Simulation summary

- hafnium nitride Hf$_{5}$N$_{4}$ (I4/m): r2SCAN density 13.62 g/cm³, energy relative to competing phases 43 meV atom⁻¹, cohesion energy 7.37 eV atom⁻¹, density of states at the Fermi energy 0.44 per eV per atom
- cobalt silicide Co$_{3}$Si (P6$_{3}$/mmc): r2SCAN lowest energy change on exchanging the positions of two dissimilar atoms 0.07 eV
- titanium tantalum carbide Ti$_{5}$TaC$_{3}$ (C2/m): r2SCAN density 6.28 g/cm³, energy relative to competing phases 37 meV atom⁻¹, cohesion energy 6.74 eV atom⁻¹, density of states at the Fermi energy 0.54 per eV per atom
- copper zinc zirconium telluride CuZnZrTe$_{3}$ (C2/m), (20$\bar{1}$) surface: r2SCAN surface formation energy 0.2 J/m^2
- ordered SrSe$_{0.5}$S$_{0.5}$ (R$\bar{3}$m): r2SCAN cell volume per atom 29 Å³ per atom
- copper silicide Cu$_{3}$Si (P6$_{3}$/mmc): r2SCAN computed energy band gap 0.0 eV
- PbSb2Te4 (R-3m): HSE06 computed energy band gap 0.8 eV
- yttrium scandium chromium oxide Y$_{8}$Sc$_{7}$CrO$_{24}$ (P$\bar{1}$): r2SCAN0 density 5.09 g/cm³, energy relative to competing phases 18 meV atom⁻¹
- B2 TiCo (Pm-3m): r2SCAN density 6.65 g/cm³, energy relative to competing phases -82 meV atom⁻¹, cohesion energy 5.10 eV atom⁻¹, density of states at the Fermi energy 0.57 per eV per atom
- TiNb$_{12}$Sn$_{3}$ intermetallic (Pmmm): r2SCAN modulus of elasticity in shear 57 GPa, elastic modulus 155 GPa
- lanthanum palladium aluminum germanide La$_{2}$PdAl$_{4}$Ge$_{2}$ (I4/mmm), (001) surface: r2SCAN electron work function 2.0 eV
- beta-NaFeO2-type ZnGeN$_{2}$, zinc self-interstitial: the study of a defect (r2SCAN, against HSE06's band edges, with one trapped carrier's self-interaction removed) ΔE$_{f}$ of the defect at midgap under optimal growth conditions for its formation 3.64 eV, interstitial E$_{f}$ at E$_{F}$ = E$_{g}$/2 (elemental chemical potential) 3.64 eV